Calculated properties

## TiTaGe2(010) (Amm2, #38), 7.5 Å film
LDA results
surface energy per unit area: 1.94 J/m²

## RhCu2(001) (I4/mmm, #139), 21.8 Å film
PBEsol results
surface energy per unit area: 2.22 J/m²